DFT results

| crystal | system | method | result |
|---|---|---|---|
| N(CH$_3$)$_3$ on Co(0001) | - | rev-vdW-DF2 | minimum bond length from adsorbed-species nitrogen to surface cobalt 2.21 angstrom; d_C–N of the adsorbed species 1.48 angstrom |
| NH$_2$ on an initially clean (111) surface of CoSi$_2$, topmost layers Si-Co-Si | coverage 0.91 per nm², intact | r2SCAN+rVV10 | min. d(N–Co), adsorbate N to surface Co 2.06 angstrom; min. d(N–Si), adsorbate N to surface Si 1.77 angstrom; largest Δr(N–H) upon adsorption -0.012 angstrom |